| Formula | Symmetry | System | Functional | Remark | Result |
|---|---|---|---|---|---|
| unsupported 6-cation-layer Hf0.5Zr0.5O2 (100) slab cleaved from the monoclinic P21/c phase | - | alternating Hf and Zr planes, bare surfaces | one-shot HSE06 on r2SCAN+rVV10 orbitals and geometries | not checked against measurements | surface formation energy (mean of both faces) 1.7 J/m2; energy with respect to the bulk monoclinic (P21/c) phase 490.3 meV per cation |
| monoclinic hafnium(IV) oxide | P21/c | N interstitial neighboring the N interstitial (N_{i}–N_{i}), net charge +2, at the O lattice position having 3 Hf atoms 2.04 to 2.14 Å away | r²SCAN | - | Bader partial charge q on one oxygen atom lying 4.0 Å from the defect center -1.32 e; Bader partial charge q on one oxygen atom lying 4.3 Å from the defect center -1.32 e; Bader partial charge q on one oxygen atom lying 4.6 Å from the defect center -1.32 e |
| Cl atom loss from gaseous TaHCl2 to form TaHCl | - | - | ωB97M-V//ωB97X-D3(BJ) | not checked against measurements; a ground state's spin is unsure | BDE(0 K) 5.30 eV |
| the gas-phase dissociative electron attachment e⁻ + HfF4(PMe3) → HfF3(PMe3)⁻ + F | - | - | B2GP-PLYP-D3(BJ)//ωB97X-D3(BJ) | not checked against measurements | thermochemical reaction threshold ΔE(0 K) 6.58 eV |